Calculated properties

compound & system & functional & remark & result \\
\hline
Mo(110) (clean) & band of the C-H stretch of CH bonded to two C and Ru (5 modes per cell) at the reacting site after the step RuCp2 → Ru(C5H5)* + C5H5*, 1.1 nm² cell & rev-vdW-DF2 & such values missed their lab check in r2SCAN+rVV10; the product may have lower forms & intensity-weighted mean harmonic frequency 3153 cm⁻¹ \\
ferroelectric orthorhombic HfO$_{2}$ & fluorine–silicon defect pair (FO–SiHf), charge +1, at a 3-fold site of O, C1 symmetry, local vibrational mode: the 3rd highest of 3, mostly of atoms other than the defect's Si and F & PBEsol at r2SCAN's lattice & its lab check passed, but had no case like this & harmonic vibrational frequency 818 cm⁻¹ \\